1. Y3Pt2Ni [P4/mmm]: WC ΔE_f -0.91 eV per atom
2. Hf3ZrBi2P2 [P3m1]: DFT-HSE06 ΔE_f -1.00 eV per atom
3. Y3Cu3AlIn2 [Amm2]: DFT-r2SCAN ΔE_f -0.51 eV per atom
4. Ba2Pt [R-3m]: DFT-PBEsol ΔE_f -0.60 eV per atom
5. HfZrMoO6 [Cm]: MS0 (remark: doubtful: it includes the strain energy of another functional's geometry) ΔE_f -3.04 eV per atom
6. GeSeTe [Pmm2]: DFT (LDA) ΔE_f -0.04 eV per atom
7. Ca3MgCuSe5 [Imm2]: DFT (LDA) (remark: doubtful: it includes the strain energy of another functional's geometry) ΔE_f -1.39 eV per atom
8. Ta4SeS7 [R3m]: r2SCAN+D3(BJ) ΔE_f -1.22 eV per atom